DFT results

With r2SCAN+SOC, we obtain for electrons in Ta2Mo2O11 in R-3m a thermopower at 300 K for a doping level of 1e+18 cm⁻³ of -467 μV K⁻¹, a thermopower at 300 K for a doping level of 1e+19 cm⁻³ of -273 μV K⁻¹, a thermopower at 300 K for a doping level of 1e+20 cm⁻³ of -110 μV K⁻¹ and a thermopower at 300 K for a doping level of 1e+21 cm⁻³ of -39 μV K⁻¹.
With r2SCAN+SOC, we obtain for holes in the valence band of hexagonal Cu₃P (remark: The undoped crystal's own electrons and holes change the coefficient by 10 μV/K or more up to 10²¹ per cm³ at 300 K, up to 10²¹ at 600 K and up to 10²¹ at 900 K, and the second set's often at heavier doping and lower temperature too. Those values hang on the overlap, and on giving electrons and holes the same relaxation time. r2SCAN can close a real gap) a thermopower at 300 K for a doping level of 1e+18 cm⁻³ of 34 μV K⁻¹, a thermopower at 300 K for a doping level of 1e+19 cm⁻³ of 34 μV K⁻¹, a thermopower at 300 K for a doping level of 1e+20 cm⁻³ of 33 μV K⁻¹ and a thermopower at 300 K for a doping level of 1e+21 cm⁻³ of 20 μV K⁻¹.
Calculations on electrons in KNiIO6 in P312 with r2SCAN+SOC (remark: The electrons are so heavy that they may hop rather than move in bands, which the calculation assumes) yield a thermopower at 300 K for a doping level of 1e+18 cm⁻³ of -757 μV K⁻¹, a thermopower at 300 K for a doping level of 1e+19 cm⁻³ of -558 μV K⁻¹, a thermopower at 300 K for a doping level of 1e+20 cm⁻³ of -361 μV K⁻¹ and a thermopower at 300 K for a doping level of 1e+21 cm⁻³ of -170 μV K⁻¹.
With r2SCAN+SOC, we obtain for mobile electrons in monoclinic Zn₂Ge₃O₈ in C2/m a thermopower at 300 K for a doping level of 1e+18 cm⁻³ of -336 μV K⁻¹, a thermopower at 300 K for a doping level of 1e+19 cm⁻³ of -153 μV K⁻¹ and a thermopower at 300 K for a doping level of 1e+20 cm⁻³ of -42 μV K⁻¹.
With r2SCAN+SOC, we obtain for mobile electrons in orthorhombic CuYBaS₃ in Cmcm a thermopower at 300 K for a doping level of 1e+18 cm⁻³ of -441 μV K⁻¹, a thermopower at 300 K for a doping level of 1e+19 cm⁻³ of -247 μV K⁻¹ and a thermopower at 300 K for a doping level of 1e+20 cm⁻³ of -89 μV K⁻¹.
With HSE06+SOC, we obtain for mobile electrons in layered RhLiO₂ a thermopower at 300 K for a doping level of 1e+18 cm⁻³ of -667 μV K⁻¹, a thermopower at 300 K for a doping level of 1e+19 cm⁻³ of -469 μV K⁻¹, a thermopower at 300 K for a doping level of 1e+20 cm⁻³ of -275 μV K⁻¹ and a thermopower at 300 K for a doping level of 1e+21 cm⁻³ of -108 μV K⁻¹.
With HSE06+SOC, we obtain for holes in the valence band of trigonal ZnCdSe₂ in P3m1 a thermopower at 300 K for a doping level of 1e+18 cm⁻³ of 418 μV K⁻¹, a thermopower at 300 K for a doping level of 1e+19 cm⁻³ of 232 μV K⁻¹, a thermopower at 300 K for a doping level of 1e+20 cm⁻³ of 108 μV K⁻¹ and a thermopower at 300 K for a doping level of 1e+21 cm⁻³ of 41 μV K⁻¹.
With r2SCAN+SOC, we obtain for mobile electrons in trigonal YF₃ in P3̄c1 (remark: The electrons are so heavy that they may hop rather than move in bands, which the calculation assumes) a thermopower at 300 K for a doping level of 1e+18 cm⁻³ of -799 μV K⁻¹, a thermopower at 300 K for a doping level of 1e+19 cm⁻³ of -601 μV K⁻¹, a thermopower at 300 K for a doping level of 1e+20 cm⁻³ of -402 μV K⁻¹ and a thermopower at 300 K for a doping level of 1e+21 cm⁻³ of -202 μV K⁻¹.
With r2SCAN+SOC, we obtain for holes in Cs2GeCl6 in Fm-3m a thermopower at 300 K for a doping level of 1e+18 cm⁻³ of 742 μV K⁻¹, a thermopower at 300 K for a doping level of 1e+19 cm⁻³ of 544 μV K⁻¹, a thermopower at 300 K for a doping level of 1e+20 cm⁻³ of 347 μV K⁻¹ and a thermopower at 300 K for a doping level of 1e+21 cm⁻³ of 158 μV K⁻¹.
With HSE06+SOC, we obtain for mobile electrons in hexagonal Ga₂CaAs₂ in P6₃/mmc a thermopower at 300 K for a doping level of 1e+18 cm⁻³ of -398 μV K⁻¹, a thermopower at 300 K for a doping level of 1e+19 cm⁻³ of -208 μV K⁻¹, a thermopower at 300 K for a doping level of 1e+20 cm⁻³ of -75 μV K⁻¹ and a thermopower at 300 K for a doping level of 1e+21 cm⁻³ of -48 μV K⁻¹.
Calculations on mobile electrons in orthorhombic Ga₂BaO₃S in Imm2 with r2SCAN+SOC yield a thermopower at 300 K for a doping level of 1e+18 cm⁻³ of -363 μV K⁻¹, a thermopower at 300 K for a doping level of 1e+19 cm⁻³ of -177 μV K⁻¹ and a thermopower at 300 K for a doping level of 1e+20 cm⁻³ of -52 μV K⁻¹.
With r2SCAN+SOC, we obtain for mobile electrons in cubic HgF₂ in Fm3̄m a thermopower at 300 K for a doping level of 1e+18 cm⁻³ of -346 μV K⁻¹, a thermopower at 300 K for a doping level of 1e+19 cm⁻³ of -162 μV K⁻¹ and a thermopower at 300 K for a doping level of 1e+20 cm⁻³ of -45 μV K⁻¹.
With HSE06+SOC, we obtain for mobile electrons in arsenopyrite-type RhP₂ in P2₁/c a thermopower at 300 K for a doping level of 1e+18 cm⁻³ of -624 μV K⁻¹, a thermopower at 300 K for a doping level of 1e+19 cm⁻³ of -426 μV K⁻¹, a thermopower at 300 K for a doping level of 1e+20 cm⁻³ of -236 μV K⁻¹ and a thermopower at 300 K for a doping level of 1e+21 cm⁻³ of -96 μV K⁻¹.
With r2SCAN+SOC, we obtain for holes in the valence band of tetragonal HfBaN₂ in P4/nmm a thermopower at 300 K for a doping level of 1e+18 cm⁻³ of 540 μV K⁻¹, a thermopower at 300 K for a doping level of 1e+19 cm⁻³ of 349 μV K⁻¹, a thermopower at 300 K for a doping level of 1e+20 cm⁻³ of 198 μV K⁻¹ and a thermopower at 300 K for a doping level of 1e+21 cm⁻³ of 84 μV K⁻¹.
With HSE06+SOC, we obtain for holes in the valence band of trigonal Cs₃As₅O₉ in P31m a thermopower at 300 K for a doping level of 1e+18 cm⁻³ of 711 μV K⁻¹, a thermopower at 300 K for a doping level of 1e+19 cm⁻³ of 513 μV K⁻¹, a thermopower at 300 K for a doping level of 1e+20 cm⁻³ of 316 μV K⁻¹ and a thermopower at 300 K for a doping level of 1e+21 cm⁻³ of 128 μV K⁻¹.
With r2SCAN+SOC, we obtain for holes in the valence band of tetragonal CuThPO in P4/nmm (remark: The undoped crystal's own electrons and holes change the coefficient by 10 μV/K or more up to 10²⁰ per cm³ at 300 K, up to 10²⁰ at 600 K and up to 10²⁰ at 900 K, and the second set's often at heavier doping and lower temperature too. Those values hang on the overlap, and on giving electrons and holes the same relaxation time. r2SCAN can close a real gap) a thermopower at 300 K for a doping level of 1e+18 cm⁻³ of 0 μV K⁻¹, a thermopower at 300 K for a doping level of 1e+19 cm⁻³ of 5 μV K⁻¹, a thermopower at 300 K for a doping level of 1e+20 cm⁻³ of 37 μV K⁻¹ and a thermopower at 300 K for a doping level of 1e+21 cm⁻³ of 23 μV K⁻¹.
Calculations on mobile electrons in trigonal Bi₂Mg₂Ca in P3̄m1 with r2SCAN+SOC (remark: The undoped crystal's own electrons and holes change the coefficient by 10 μV/K or more up to 10¹⁸ per cm³ at 600 K and up to 10¹⁹ at 900 K, and the second set's often at heavier doping and lower temperature too. Those values hang on the gap, and on giving electrons and holes the same relaxation time. r2SCAN usually makes a gap too narrow. HSE06 gives these bands a gap of 0.51 eV) yield a thermopower at 300 K for a doping level of 1e+18 cm⁻³ of -511 μV K⁻¹, a thermopower at 300 K for a doping level of 1e+19 cm⁻³ of -316 μV K⁻¹, a thermopower at 300 K for a doping level of 1e+20 cm⁻³ of -143 μV K⁻¹ and a thermopower at 300 K for a doping level of 1e+21 cm⁻³ of -40 μV K⁻¹.
With r2SCAN+SOC, we obtain for mobile electrons in orthorhombic BaKPO₄ in Pnma a thermopower at 300 K for a doping level of 1e+18 cm⁻³ of -402 μV K⁻¹, a thermopower at 300 K for a doping level of 1e+19 cm⁻³ of -211 μV K⁻¹ and a thermopower at 300 K for a doping level of 1e+20 cm⁻³ of -67 μV K⁻¹.
Calculations on holes in the valence band of tetragonal GaInCu₂S₄ in I4̄2m with HSE06+SOC yield a thermopower at 300 K for a doping level of 1e+18 cm⁻³ of 566 μV K⁻¹, a thermopower at 300 K for a doping level of 1e+19 cm⁻³ of 370 μV K⁻¹, a thermopower at 300 K for a doping level of 1e+20 cm⁻³ of 193 μV K⁻¹ and a thermopower at 300 K for a doping level of 1e+21 cm⁻³ of 67 μV K⁻¹.
With HSE06+SOC, we obtain for holes in the valence band of monoclinic LuO₂H₂Cl in P2₁/m a thermopower at 300 K for a doping level of 1e+18 cm⁻³ of 587 μV K⁻¹, a thermopower at 300 K for a doping level of 1e+19 cm⁻³ of 390 μV K⁻¹, a thermopower at 300 K for a doping level of 1e+20 cm⁻³ of 204 μV K⁻¹ and a thermopower at 300 K for a doping level of 1e+21 cm⁻³ of 74 μV K⁻¹.
With HSE06+SOC, we obtain for holes in Ag2SiSe3 in Cmc21 a thermopower at 300 K for a doping level of 1e+18 cm⁻³ of 496 μV K⁻¹, a thermopower at 300 K for a doping level of 1e+19 cm⁻³ of 300 μV K⁻¹, a thermopower at 300 K for a doping level of 1e+20 cm⁻³ of 125 μV K⁻¹ and a thermopower at 300 K for a doping level of 1e+21 cm⁻³ of 40 μV K⁻¹.
Calculations on mobile electrons in rhombohedral Sb₂S₃ in R3̄m with r2SCAN+SOC (remark: The undoped crystal's own electrons and holes change the coefficient by 10 μV/K or more up to 10¹⁸ per cm³ at 600 K and up to 10¹⁹ at 900 K, and the second set's often at heavier doping and lower temperature too. Those values hang on the gap, and on giving electrons and holes the same relaxation time. r2SCAN usually makes a gap too narrow. HSE06 gives these bands a gap of 0.70 eV) yield a thermopower at 300 K for a doping level of 1e+18 cm⁻³ of -357 μV K⁻¹, a thermopower at 300 K for a doping level of 1e+19 cm⁻³ of -178 μV K⁻¹ and a thermopower at 300 K for a doping level of 1e+20 cm⁻³ of -60 μV K⁻¹.
Calculations on mobile electrons in rhombohedral AgLi₂Ge in R3̄m with HSE06+SOC yield a thermopower at 300 K for a doping level of 1e+18 cm⁻³ of 3 μV K⁻¹, a thermopower at 300 K for a doping level of 1e+19 cm⁻³ of 3 μV K⁻¹, a thermopower at 300 K for a doping level of 1e+20 cm⁻³ of 3 μV K⁻¹ and a thermopower at 300 K for a doping level of 1e+21 cm⁻³ of 3 μV K⁻¹.
With HSE06+SOC, we obtain for holes in the valence band of orthorhombic Sr₂PO₃N in Pnma a thermopower at 300 K for a doping level of 1e+18 cm⁻³ of 651 μV K⁻¹, a thermopower at 300 K for a doping level of 1e+19 cm⁻³ of 453 μV K⁻¹, a thermopower at 300 K for a doping level of 1e+20 cm⁻³ of 255 μV K⁻¹ and a thermopower at 300 K for a doping level of 1e+21 cm⁻³ of 71 μV K⁻¹.